DFT results

PBEsol predicts that TaMnIrNi (Pmmm) has a DOS near EF (about ±0.2 eV) of 0.862 states/eV per atom, a mean Fermi speed of 3.230 10⁵ m/s, a spin polarization near the Fermi level of 7.31 %, a largest local magnetic moment (spin contribution) of 1.947 μ_B and an orbital magnetic moment of the most magnetic element of 0.019 μ_B. r²SCAN+SOC predicts that Sr2Cu2Al (R-3m) (ε_biax = +2.4% in the (0001) plane) has a DOS near EF (about ±0.2 eV) of 0.647 states/eV per atom, an elastic strain energy of 11.88 meV/atom and a mean in-plane normal stress in the tension-positive convention of 2.545 GPa. PBEsol gives CrAu3 (I4/mmm) a DOS near EF (about ±0.2 eV) of 0.391 states/eV per atom, a spin polarization near the Fermi level of 17.83 % and a largest local magnetic moment (spin contribution) of 3.563 μ_B. LDA predicts that FeBr4 (I-42m) has a DOS near EF (about ±0.2 eV) of 0.842 states/eV per atom, a spin polarization near the Fermi level of 98.38 % and a largest local magnetic moment (spin contribution) of 3.340 μ_B. MS2 gives Ca2Ir3As4 (P4mm) (remark: doubtful) a DOS near EF (about ±0.2 eV) of 0.388 states/eV per atom. mTASK predicts that TiMnCoGa (F-43m) ((001) in-plane biaxial strain of -2.4%, no out-of-plane cell relaxation) has a DOS near EF (about ±0.2 eV) of 0.462 states/eV per atom, a mean Fermi speed of 3.164 10⁵ m/s, a spin polarization near the Fermi level of -12.28 % and a largest local magnetic moment (spin contribution) of 3.825 μ_B. v2-sregTM predicts that TiAg3 (Fm-3m) has a DOS near EF (about ±0.2 eV) of 0.951 states/eV per atom and a mean Fermi speed of 2.993 10⁵ m/s. LDA gives hexagonal Ti3Sn (+1.5% uniaxial strain parallel to [0001]) (remark: doubtful: the average over energy may be far from the value at the Fermi level itself, and can even change the other way) a DOS near EF (about ±0.2 eV) of 1.157 states/eV per atom. PBEsol predicts that Pd2Ni2Al (I4/mmm) has a DOS near EF (about ±0.2 eV) of 0.913 states/eV per atom, a spin polarization near the Fermi level of -49.91 % and a largest local magnetic moment (spin contribution) of 0.524 μ_B. PBEsol gives Ir5Pt3Ni2 (Cm) (ordered Cm structure with 48% unlike-atom pairs) a DOS near EF (about ±0.2 eV) of 1.299 states/eV per atom and an energy relative to the Cm ordering with 52% unlike pairs of -16.86 meV/atom. PBEsol predicts that Ir2Co5Ni3 (P3m1) has a DOS near EF (about ±0.2 eV) of 1.196 states/eV per atom, a spin polarization near the Fermi level of -33.39 % and a largest local magnetic moment (spin contribution) of 1.740 μ_B. optB88-vdW gives Ru7Co (Fm-3m) ((001) in-plane biaxial strain of +1.6%, no out-of-plane cell relaxation) a DOS near EF (about ±0.2 eV) of 1.120 states/eV per atom. optB88-vdW predicts that CuCo2Sn2 (Pmma) has a DOS near EF (about ±0.2 eV) of 0.680 states/eV per atom, a spin polarization near the Fermi level of -17.42 % and a largest local magnetic moment (spin contribution) of 0.326 μ_B. r2SCAN predicts that W2TiO6 (P-6m2) has a DOS near EF (about ±0.2 eV) of 0.196 states/eV per atom. TM predicts that L12 Au3Cu (remark: doubtful) has a DOS near EF (about ±0.2 eV) of 0.331 states/eV per atom. PBEsol gives FeRhNi4 (Amm2) (ε_biax = +2% in the (001) plane) a DOS near EF (about ±0.2 eV) of 1.019 states/eV per atom, a spin polarization near the Fermi level of -53.93 %, a largest local magnetic moment (spin contribution) of 2.840 μ_B and a mean in-plane normal stress in the tension-positive convention of 7.245 GPa. rev-vdW-DF2 gives CrS2 (I-42d) a DOS near EF (about ±0.2 eV) of 0.470 states/eV per atom, a spin polarization near the Fermi level of 79.06 %, a largest local magnetic moment (spin contribution) of 2.044 μ_B and an energy relative to the 1T phase of 241.3 meV/atom. GFN1-xTB (tight binding) predicts that simple cubic Si (ε_biax = +2.25% in the (001) plane) has a DOS near EF (about ±0.2 eV) of 0.647 states/eV per atom, a mean Fermi speed of 7.949 10⁵ m/s, an elastic strain energy of 12.19 meV/atom and a mean in-plane normal stress in the tension-positive convention of 4.927 GPa. AM05 gives MnPdPtNi (Pmmm) a DOS near EF (about ±0.2 eV) of 0.985 states/eV per atom, a mean Fermi speed of 3.021 10⁵ m/s, a spin polarization near the Fermi level of 9.24 % and a largest local magnetic moment (spin contribution) of 3.462 μ_B. r²SCAN+SOC gives ScRhSnAl4 (P4/mmm) a DOS near EF (about ±0.2 eV) of 0.297 states/eV per atom. AM05 gives TcPt3O6 (Cmmm) (remark: doubtful: the result may owe much to the strain of another method's geometry) a DOS near EF (about ±0.2 eV) of 0.426 states/eV per atom. HSE06 predicts that CoGa2S4 (P-3m1) has a DOS near EF (about ±0.2 eV) of 0.128 states/eV per atom, a spin polarization near the Fermi level of 100 % and a largest local magnetic moment (spin contribution) of 1.269 μ_B. r2SCAN predicts that Cd3ZnS2Se2 (R-3m) (remark: doubtful) has a DOS near EF (about ±0.2 eV) of 0.085 states/eV per atom. vdW-DF-C09 predicts that Fe5Si (P-62m) has a DOS near EF (about ±0.2 eV) of 1.125 states/eV per atom, a spin polarization near the Fermi level of 13.20 % and a largest local magnetic moment (spin contribution) of 0.929 μ_B.